Computed values

Crystal, Space group, System, Theory, Remark, Electron affinity χ [eV], experimental value
trigonal ordered InSe₀.₅S₀.₅, P3̄m1, "2D sheet, 3 ML", hybrid DFT (HSE06), doubtful, 4.26, -
Ta2O5, Pmmn, "(010) surface, 19.5 Å film", DFT-PBE, -, 4.56, Ta2O5 (phase not stated): electron affinity = 3.3 eV